DFT results

compound & case & theory & remark & result \\
\hline
bare Ru(0001) & C atom (in C11H13Hf; bonded to H, 2 C and Hf, and to Ru of the surface; one of 2 alike) of reacted HfCp2Me2 (split into C11H13Hf (on Ru) and CH3 (on Ru)), coverage 0.99 per nm² & RPBE ΔSCF on r²SCAN+rVV10 geometries & its lab check passed, but had no case like this; other products may be lower & C 1s BE (vs. E$_{F}$, one-point calibration to experiment) 284.56 eV \\
bare W(110) & C atom (bonded to H, N and C) of intact adsorbed pyridine, coverage 0.88 per nm² & RPBE ΔSCF on r²SCAN+rVV10 geometries & its lab check passed, but had no case like this & C 1s BE (vs. E$_{F}$, one-point calibration to experiment) 285.15 eV \\
bare (111) slab of bixbyite-phase In$_{2}$O$_{3}$ & C atom (in C3H9Si; bonded to 3 H and Si; C-Si 1.86 Å; one of 2 alike) of the adsorbed product of the step SiMe3(NMe2) → SiMe3* + NMe2*, adsorbate coverage of 0.56 per nm² & HSE06 ΔSCF on r²SCAN+rVV10 geometries & its lab check passed, but had no case like this; the product may have lower forms & C 1s core ionization energy (relative to the vacuum level of the surface with no adsorbate, calibrated using one experimental peak) 289.11 eV \\
amorphous HfO$_{2}$ surface with OH at an areal density of 6.7 nm⁻² & C atom (bonded to 3 H and Al; C-Al 1.96 Å) of intact adsorbed AlMe3, adsorbate coverage of 0.84 per nm² & r²SCAN ΔSCF on r²SCAN+rVV10 geometries & its lab check passed, but had no case like this; one small patch, and a learned potential made the glass; a bond of the surface opens & C 1s core ionization energy (relative to the vacuum level of the surface with no adsorbate, calibrated using one experimental peak) 287.74 eV \\